Calculated properties

a-HfO2/a-In3GaZn2O8 stack, model's 16 Zn atoms bonded to four O in the amorphous In3GaZn2O8 in a stack | PBEsol on HSE06 geometries (remark: atoms' shifts narrowly missed their lab check; one small model of the interface) | ⟨ΔEB⟩ of Zn 2p (initial state, zero at the mean line inside the amorphous In3GaZn2O8): 0.10 eV | minimum Zn 2p binding-energy shift in the initial-state approximation, referenced to the mean line inside the amorphous In3GaZn2O8 layer: -0.33 eV | maximum initial-state Zn 2p XPS chemical shift, measured from the mean peak position inside the amorphous In3GaZn2O8: 0.56 eV